First-principles data

| formula | symmetry | case | experimental value | method | calculated bandgap energy [eV] |
|---|---|---|---|---|---|
| CsKNa2Se2 | P2_1/m, no. 11 | - | - | r²SCAN | 2.6 |
| TaPtCuZn | F-43m | (110) surface, 8.7 Å film | - | r²SCAN+D3(BJ)-ATM+SOC | 0.0 |
| (10-10) UIrSn surface | P-62m, no. 189 | 18.9 Å slab | - | PBEsol | 0.0 |
| TlOCl | Pmmn, no. 59 | ultrathin sheet, 1 monolayer | - | r²SCAN+rVV10 | 1.4 |
| (010) InGa4AlSb6 surface | Cm, no. 8 | 13.1 Å slab | - | PBEsol | 0.7 |
| SnSi4C | Imm2, no. 44 | - | - | PBEsol | 0.0 |
| (10-10) BaCu4As2 surface | R-3m, no. 166 | 6.0 Å slab | - | MS-PBEl | 0.0 |
| V4CrW | P2/m, no. 10 | - | - | optB88-vdW | 0.0 |
| (100) NiCu3 surface | I4/mmm, no. 139 | 3.6 Å slab | bulk Cu0.75Ni0.25 (alloy, Fm-3m): band gap = 0 eV (metallic, no gap) | HSE06 | 0.0 |
| (110) AgSnBi surface | I4mm, no. 107 | 11.9 Å slab | - | HISS | 0.0 |
| BaPdP | P-6m2, no. 187 | - | - | sX-LDA | 0.0 |
| Zr4CoPt | I422 | (100) surface, 9.7 Å film | - | HSE06 | 0.0 |